DFT results

compound & space group & system & theory & result \\
\hline
CaF2-type CoSi$_{2}$ & - & Si-site W, 1 of 16 replaced & PBEsol & substitutional energy 1.1 eV \\
Ni$_{3}$Ru$_{5}$(11$\bar{2}$0) surface & P$\bar{6}$m2, No. 187 & film 6.6 angstroms in thickness & r2SCAN & ⟨d$_{NN}$⟩ 2.456 Å; extent of the slab's atomic coordinates along the surface normal 5.160 Å; shortest interatomic distance 2.374 Å \\